1. (0001) surface of α-quartz SiO2 with 9.7 F per nm², etch step (*O)2SiF2 + CF3(g) → (*O)SiF2(CF3) + *O• (CF3• breaking the Si-O back bond, from the Si side), surface unit cell of 1.44 nm²: r2SCAN+rVV10 (remark: not checked against measurements) reactant adsorption energy before reaction (negative means binding) -0.21 eV, reaction energy from the separated reactants to the product 2.43 eV
2. Cl-covered Ge(001)-2×1, reaction PH3(g) + Cl* → PH2* + HCl(g) (exchange with a surface group; the two bonds swap partners) at a surface Ge atom, 2.56 nm² cell: ωB97M-V//r2SCAN+rVV10 with a CCSD(T) cluster correction (remark: not checked against measurements) reactant adsorption energy (negative if bound) -0.17 eV, net reaction energy including product desorption, from separated reactants to separated products 0.03 eV, E_rxn with the gaseous product still adsorbed, relative to the separated reactants -0.07 eV, product desorption energy 0.10 eV
3. pristine AlN(11-20), reaction C3H8(g) → CH(CH3)2* + H* (dissociative adsorption; CH(CH3)2 goes to the Al atom and H to the N atom) at two bonded surface atoms (bare Al and bare N), 1.07 nm² surface cell: HSE06-D3(BJ)//r2SCAN+rVV10 (remark: not checked against measurements) E_ads before reaction (negative = bound) -0.65 eV, reaction energy relative to the separated reactants -0.73 eV
4. Si(111) capped by a monolayer of F, one on each topmost Si, etch step (*Si)3SiF + NF3(g) → (*Si)2SiF2 + *Si(NF2) (NF3 breaking the Si-Si back bond), surface unit cell of 1.15 nm²: rev-vdW-DF2//r2SCAN+rVV10 (remark: not checked against measurements) reactant adsorption energy before reaction (negative means binding) -0.12 eV, energy change of reaction from isolated reactants to product, best site found -1.11 eV
5. (0001) surface of β-Si3N4 with 6.0 NH2 nm⁻² and 6.0 NH nm⁻², etch step (*N)2(*NH)Si(NH2) + HCl(g) → (*N)2(*NH)SiCl + NH3(g) (HCl replacing NH2), surface unit cell of 1.50 nm²: ωB97M-V//r2SCAN+rVV10 with a CCSD(T) cluster correction (remark: not checked against measurements; a proton is already shared or passed in the adsorbed state) reactant adsorption energy before reaction (negative means binding) -0.92 eV
6. H-precovered GaN(0001), reaction site excepted, reaction Zn(C2H5)2(g) + NH2* → NH(ZnC2H5)* + C2H6(g) (exchange with a surface group; the two bonds swap partners) at a surface Ga atom, 75% H coverage of the top-layer atoms, H bonded to a neighbouring Ga, lateral cell area 1.05 nm²: rev-vdW-DF2//r2SCAN+rVV10 (remark: not checked against measurements; the surface rearranged as it relaxed) reactant adsorption energy (negative if bound) -0.47 eV, net reaction energy including product desorption, from separated reactants to separated products -0.59 eV, E_rxn with the gaseous product still adsorbed, relative to the separated reactants -0.97 eV, product desorption energy 0.38 eV
7. monoclinic ZrO2(-111), bare, reaction Sn(NMe2)4 → Sn(NMe2)3* + NMe2* (dissociative adsorption), 1.33 nm² surface cell: r2SCAN+rVV10 (remark: not checked against measurements) E_ads before reaction (negative = bound) -3.30 eV, reaction energy relative to the separated reactants -2.94 eV, ΔE from isolated reactants to the product in its lowest-energy configuration found -3.48 eV
8. GaAs (001) (beta2(2x4) reconstruction, otherwise clean), reaction AsH2C(CH3)3(g) + Cl* → AsHC(CH3)3* + HCl(g) (exchange with a surface group; the molecule's H atom bonds to the surface group's Cl atom, and the rest of the molecule stays on the surface) at a surface Ga atom at the trench's edge, adjacent As-H group, surface supercell of 2.55 nm²: RPBE//r2SCAN+rVV10 (remark: not checked against measurements) reactant adsorption energy (negative if bound) -0.07 eV, net reaction energy including product desorption, from separated reactants to separated products 0.79 eV, E_rxn with the gaseous product still adsorbed, relative to the separated reactants 0.72 eV, product desorption energy 0.07 eV
9. bare θ-TaN(0001), ending in Ta, etch step NF3(g) → 2 F (each on 3 Ta) + NF (on 3 Ta) (NF3 breaking its N-F bond), 0.89 nm² cell: r2SCAN+rVV10 (remark: not checked against measurements; its electronic state is in doubt; the surface is metastable, as it has a lower form) reactant adsorption energy before reaction (negative means binding) -0.55 eV, reaction energy from the separated reactants to the product -12.23 eV
10. clean InN(10-10), reaction GaCl3(g) → GaCl2* + Cl* (dissociative adsorption; GaCl2 goes to the In atom and Cl to the N atom) at two top atoms that face each other across a trough (bare In and bare N), 1.61 nm² cell: HSE06-D3(BJ)//r2SCAN+rVV10 (remark: not checked against measurements; a carrier lies partly on the slab's underside) reactant adsorption energy (negative if bound) -3.80 eV